DFT results

With RPBE, we obtain for the Σ29 [11-2](423) STGB in FCC Au (remark: not checked against measurements) a W_sep of 0.90 J/m². Calculations on the fcc Cu(111)/N/fcc Cu(111) junction with 7.5 N atoms per nm² (written from bottom to top, close-packed rows parallel, upper lead a twin of the lower) with RPBE (remark: the same calculation in r2SCAN missed its lab check; an idealized interface; the parted faces rebuild; a lower structure may exist) yield a work of separation along the weakest cleavage plane of 1.54 J/m². With r2SCAN, we obtain for the B-intercalated hcp Ru(0001) / hcp Ru(0001) junction at 12.3 B atoms per nm² (stacking from bottom to top, close-packed rows parallel) (remark: this method missed its lab check; an idealized interface; the parted faces rebuild) a work of separation along the weakest cleavage plane of 5.41 J/m². With r2SCAN, we obtain for the Σ5 (210)[001] symmetric tilt grain boundary in fcc Ag (remark: not checked against measurements) a W_sep of 1.65 J/m². Calculations on the Σ5 (310)[001] symmetric tilt grain boundary in CsCl-type RuAl with RPBE (remark: not checked against measurements) yield a W_sep of 3.11 J/m². Calculations on the Σ51 (551)[1-10] symmetric tilt grain boundary in bcc Mo with RPBE (remark: not checked against measurements) yield a W_sep of 3.95 J/m².